DFT results

| Compound | Case | Theory | Remark | Result |
|---|---|---|---|---|
| amorphous Ga-Zn oxide (Ga:Zn = 2:1) | O atom (bonded to 1 Ga and 2 Zn; 3.24 Å from the defect) at an O vacancy (charge 0; the missing O was bonded to 2 Ga and 1 Zn; nearest metals Ga at 1.5 Å, Ga at 1.7 Å, Zn at 2.6 Å, Zn at 3.2 Å and Ga at 3.6 Å) | HSE06 on r2SCAN geometries | such values missed their lab check; a learned potential made the glass | oxygen-17 quadrupolar coupling C_Q 5.70 MHz |
| amorphous oxide of Ga and Zn in the atomic ratio 5:1 | O atom (bonded to 3 Ga and 1 Zn at 1.85 to 2.04 Å), pristine, quenched model 4 | r2SCAN | such values missed their lab check; a learned potential made the glass; the sign means little, as η is near 1 | oxygen-17 quadrupolar coupling C_Q -2.97 MHz; quadrupolar asymmetry 0.94 |
| amorphous In-Ga-Zn oxide (In:Ga:Zn = 4:1:1) | O atom (bonded to 3 In; 3.11 Å from the defect) at an O vacancy (charge 0; the missing O was bonded to 2 In and 1 Ga; nearest metals In at 1.3 Å, In at 1.9 Å, Ga at 2.6 Å, Zn at 3.1 Å and In at 3.9 Å) | LAK on r2SCAN geometries | such values missed their lab check; a learned potential made the glass | oxygen-17 quadrupolar coupling C_Q 4.38 MHz |
| amorphous Ga-Zn oxide (Ga:Zn = 1:2) | O atom (bonded to 2 Ga; to 2 Ga and 1 Zn without the defect; 2.27 Å from the defect) at an O vacancy (charge +2; the missing O was bonded to 1 Ga and 2 Zn; nearest metals Ga at 1.9 Å, Zn at 2.6 Å, Zn at 3.0 Å, Ga at 3.0 Å and Zn at 3.6 Å) | LAK on r2SCAN geometries | such values missed their lab check; a learned potential made the glass | oxygen-17 quadrupolar coupling C_Q -6.25 MHz |
| amorphous indium gallium zinc oxide with an atomic ratio of In:Ga:Zn = 1:2:1 | O atom (bonded to 3 Ga at 1.85 to 1.93 Å), pristine, quenched model 5 | r2SCAN | such values missed their lab check; a learned potential made the glass | oxygen-17 quadrupolar coupling C_Q 4.48 MHz; quadrupolar asymmetry 0.33 |
| amorphous oxide of In and Ga in the atomic ratio 3:1 | O atom (bonded to 3 In and 1 Ga at 1.88 to 2.33 Å), pristine, quenched model 5 | r2SCAN | such values missed their lab check; a learned potential made the glass | oxygen-17 quadrupolar coupling C_Q -2.32 MHz; quadrupolar asymmetry 0.36 |
| amorphous oxide of In and Ga in the atomic ratio 1:2 | O atom (bonded to 4 Ga; 3.44 Å from the defect) at interstitial H (charge +1; as a hydroxyl; nearest metals Ga at 2.4 Å, Ga at 2.5 Å, In at 3.0 Å, Ga at 3.2 Å and Ga at 3.3 Å) | LAK on r2SCAN geometries | such values missed their lab check; a learned potential made the glass; includes a lasting rearrangement of the glass | oxygen-17 quadrupolar coupling C_Q 2.88 MHz |
| amorphous indium gallium zinc oxide with an atomic ratio of In:Ga:Zn = 2:1:1 | O atom (bonded to 2 In and 2 Zn; 2.92 Å from the defect) at an O vacancy with one H 2.6 Å away (charge -1; as H on metal; the missing O was bonded to 1 In, 1 Ga and 2 Zn; the metals nearest to the vacant site are Ga at 1.6 Å, In at 1.7 Å, Zn at 2.2 Å, Zn at 2.3 Å and Zn at 3.6 Å) | LAK on r2SCAN geometries | such values missed their lab check; a learned potential made the glass; metals trap two of the electrons, and in HSE06 such forms are almost never as stable as charge +1 | oxygen-17 quadrupolar coupling C_Q 2.33 MHz |
| Ga2O3 with an amorphous structure | O atom (bonded to 3 Ga; 3.48 Å from the defect) at interstitial H (charge +1; as a hydroxyl; nearest metals Ga at 2.5 Å, Ga at 2.5 Å, Ga at 2.8 Å, Ga at 2.9 Å and Ga at 3.2 Å) | r2SCAN | such values missed their lab check; a learned potential made the glass; includes a lasting rearrangement of the glass | oxygen-17 quadrupolar coupling C_Q 6.13 MHz; quadrupolar asymmetry 0.34 |
| amorphous In-Ga oxide (In:Ga = 1:5) | O atom (bonded to 1 In and 2 Ga at 1.80 to 2.18 Å) (the 2nd highest in coupling of 3 such), defect-free, quenched sample 4 | r2SCAN | such values missed their lab check; a learned potential made the glass; the sign means little, as η is near 1 | oxygen-17 quadrupolar coupling C_Q 5.22 MHz; quadrupolar asymmetry 0.98 |
| amorphous oxide of In and Ga in the atomic ratio 2:1 | O atom (bonded to 4 In; 2.37 Å from the defect) at interstitial H (charge +1; as a hydroxyl; nearest metals In at 2.5 Å, Ga at 2.6 Å, In at 2.6 Å, Ga at 2.8 Å and In at 2.8 Å) | LAK on r2SCAN geometries | such values missed their lab check; a learned potential made the glass; the sign means little, as η is near 1 | oxygen-17 quadrupolar coupling C_Q -2.05 MHz |
| amorphous In2O3 | O atom (bonded to 4 In; 3.07 Å from the defect) at an O vacancy (charge +2; the missing O was bonded to 4 In; nearest metals In at 2.1 Å, In at 2.1 Å, In at 2.6 Å, In at 3.0 Å and In at 3.5 Å) | LAK on r2SCAN geometries | such values missed their lab check; a learned potential made the glass | oxygen-17 quadrupolar coupling C_Q 1.75 MHz |
| amorphous indium gallium zinc oxide with an atomic ratio of In:Ga:Zn = 1:4:1 | O atom (bonded to 2 Ga and 1 Zn; 3.67 Å from the defect) at interstitial H (charge -1; as a hydroxyl; nearest metals Ga at 2.5 Å, Zn at 2.5 Å, Ga at 2.5 Å, Ga at 2.5 Å and Ga at 2.7 Å) | r2SCAN | such values missed their lab check; a learned potential made the glass; metals trap two of the electrons, and in HSE06 such forms are almost never as stable as charge +1; includes a lasting rearrangement of the glass | oxygen-17 quadrupolar coupling C_Q 4.71 MHz; quadrupolar asymmetry 0.41 |
| amorphous In-Zn oxide (In:Zn = 1:5) | O atom (bonded to 2 In and 2 Zn at 1.98 to 2.16 Å), defect-free, quenched sample 6 | r2SCAN | such values missed their lab check; a learned potential made the glass | oxygen-17 quadrupolar coupling C_Q 4.50 MHz; quadrupolar asymmetry 0.60 |
| amorphous oxide of Ga and Zn in the atomic ratio 1:5 | O atom (bonded to 4 Zn at 1.90 to 2.32 Å), pristine, quenched model 3 | HSE06 on r2SCAN geometries | such values missed their lab check; a learned potential made the glass | oxygen-17 quadrupolar coupling C_Q 2.99 MHz |
| amorphous indium gallium zinc oxide with an atomic ratio of In:Ga:Zn = 10:1:1 | O atom (bonded to 4 In; 2.97 Å from the defect) at an O vacancy (charge 0; the missing O was bonded to 3 In; nearest metals In at 2.1 Å, In at 2.2 Å, In at 2.8 Å, In at 3.6 Å and In at 3.6 Å) | LAK on r2SCAN geometries | such values missed their lab check; a learned potential made the glass; it may ionize in a larger cell; includes a lasting rearrangement of the glass | oxygen-17 quadrupolar coupling C_Q -2.15 MHz |
| InGaZnO4 (amorphous, low density, 5.53 g/cm³) | O atom (bonded to 1 In and 2 Ga; 2.85 Å from the defect) at an O vacancy (charge 0; the missing O was bonded to 2 In and 2 Ga; nearest metals Ga at 1.8 Å, In at 1.9 Å, Ga at 2.4 Å, In at 2.6 Å and Ga at 3.4 Å) | HSE06 on r2SCAN geometries | such values missed their lab check; a learned potential made the glass | oxygen-17 quadrupolar coupling C_Q 5.79 MHz |
| amorphous In-Ga-Zn oxide (In:Ga:Zn = 1:1:4) | O atom (bonded to 1 In and 3 Zn; to 2 In and 2 Zn without the defect; 2.72 Å from the defect) at an O vacancy (charge +2; the missing O was bonded to 4 Zn; nearest metals Zn at 1.9 Å, Zn at 2.0 Å, Zn at 2.2 Å, Zn at 2.5 Å and Zn at 3.4 Å) | r2SCAN | such values missed their lab check; a learned potential made the glass; includes a lasting rearrangement of the glass | oxygen-17 quadrupolar coupling C_Q 2.99 MHz; quadrupolar asymmetry 0.76 |
| amorphous oxide of In and Zn in the atomic ratio 1:1 | O atom (bonded to 2 In and 1 Zn; to 2 In and 2 Zn without the defect; 1.78 Å from the defect) at an O vacancy (charge +2; the missing O was bonded to 1 In and 2 Zn; nearest metals Zn at 2.0 Å, In at 2.1 Å, Zn at 2.4 Å, Zn at 3.4 Å and Zn at 3.4 Å) | r2SCAN | such values missed their lab check; a learned potential made the glass; includes a lasting rearrangement of the glass | oxygen-17 quadrupolar coupling C_Q 4.12 MHz; quadrupolar asymmetry 0.24 |
| amorphous indium gallium zinc oxide with an atomic ratio of In:Ga:Zn = 2:1:2 | O atom (bonded to 1 In and 2 Zn; 3.96 Å from the defect) at interstitial H (charge -1; as a hydroxyl; nearest metals Zn at 2.4 Å, In at 2.5 Å, Zn at 2.7 Å, In at 2.9 Å and In at 3.0 Å) | r2SCAN | such values missed their lab check; a learned potential made the glass; it may ionize in a larger cell; metals trap two of the electrons, and in HSE06 such forms are almost never as stable as charge +1 | oxygen-17 quadrupolar coupling C_Q 5.21 MHz; quadrupolar asymmetry 0.55 |
| amorphous In-Ga-Zn oxide (In:Ga:Zn = 3:1:2) | O atom (bonded to 3 Ga; 2.86 Å from the defect) at interstitial H (charge -1; as a hydroxyl; nearest metals Ga at 2.3 Å, Zn at 2.6 Å, In at 2.7 Å, Ga at 2.8 Å and In at 2.8 Å) | LAK on r2SCAN geometries | such values missed their lab check; a learned potential made the glass; it may ionize in a larger cell; metals trap two of the electrons, and in HSE06 such forms are almost never as stable as charge +1 | oxygen-17 quadrupolar coupling C_Q 6.10 MHz |
| amorphous In-Ga-Zn oxide (In:Ga:Zn = 1:1:2) | O atom (bonded to 2 Ga and 1 Zn at 1.84 to 1.95 Å), defect-free, quenched sample 7 | r2SCAN | such values missed their lab check; a learned potential made the glass | oxygen-17 quadrupolar coupling C_Q 4.67 MHz; quadrupolar asymmetry 0.42 |
| amorphous indium gallium zinc oxide with an atomic ratio of In:Ga:Zn = 3:1:1 | O atom (bonded to 2 In and 1 Ga; to 3 In and 1 Ga without the defect; 3.71 Å from the defect) at interstitial H (charge -1; as a hydroxyl; nearest metals Ga at 2.4 Å, Zn at 2.5 Å, In at 2.6 Å, In at 2.8 Å and In at 2.9 Å) | r2SCAN | such values missed their lab check; a learned potential made the glass; it may ionize in a larger cell; metals trap two of the electrons, and in HSE06 such forms are almost never as stable as charge +1; includes a lasting rearrangement of the glass | oxygen-17 quadrupolar coupling C_Q 2.87 MHz; quadrupolar asymmetry 0.87 |
| amorphous oxide of Ga and Zn in the atomic ratio 1:1 | O atom (bonded to 2 Ga and 1 Zn at 1.85 to 2.01 Å), pristine, quenched model 7 | r2SCAN | such values missed their lab check; a learned potential made the glass; the sign means little, as η is near 1 | oxygen-17 quadrupolar coupling C_Q 4.64 MHz; quadrupolar asymmetry 0.91 |
| amorphous In-Zn oxide (In:Zn = 2:1) | O atom (bonded to 3 In and 1 Zn at 2.01 to 2.30 Å), defect-free, quenched sample 4 | r2SCAN | such values missed their lab check; a learned potential made the glass | oxygen-17 quadrupolar coupling C_Q 3.07 MHz; quadrupolar asymmetry 0.44 |
| amorphous In-Zn oxide (In:Zn = 1:2) | O atom (bonded to 2 In and 2 Zn; 2.84 Å from the defect) at an O vacancy (charge 0; the missing O was bonded to 2 In and 2 Zn; nearest metals In at 1.5 Å, Zn at 1.9 Å, Zn at 2.4 Å, In at 2.5 Å and Zn at 2.9 Å) | LAK on r2SCAN geometries | such values missed their lab check; a learned potential made the glass; includes a lasting rearrangement of the glass | oxygen-17 quadrupolar coupling C_Q -2.29 MHz |
| amorphous indium gallium zinc oxide with an atomic ratio of In:Ga:Zn = 5:1:3 | O atom (bonded to 1 Ga and 2 Zn; to 1 In, 1 Ga and 1 Zn without the defect; 2.76 Å from the defect) at interstitial H (charge -1; as H on metal; nearest metals Zn at 1.7 Å, In at 1.9 Å, Zn at 2.6 Å, In at 3.2 Å and In at 3.3 Å) | HSE06 on r2SCAN geometries | such values missed their lab check; a learned potential made the glass; usually not the lowest form at this charge; includes a lasting rearrangement of the glass | oxygen-17 quadrupolar coupling C_Q 4.59 MHz |
| amorphous oxide of In and Ga in the atomic ratio 1:1 | O atom (bonded to 2 In and 1 Ga; 3.16 Å from the defect) at an O vacancy (charge +2; the missing O was bonded to 4 In; nearest metals In at 2.1 Å, In at 2.2 Å, In at 2.2 Å, In at 2.2 Å and Ga at 3.4 Å) | HSE06 on r2SCAN geometries | such values missed their lab check; a learned potential made the glass | oxygen-17 quadrupolar coupling C_Q 5.55 MHz |
| amorphous indium gallium zinc oxide with an atomic ratio of In:Ga:Zn = 1:3:6 | O atom (bonded to 2 In and 2 Zn at 1.97 to 2.12 Å), pristine, quenched model 6 | HSE06 on r2SCAN geometries | such values missed their lab check; a learned potential made the glass | oxygen-17 quadrupolar coupling C_Q -2.85 MHz |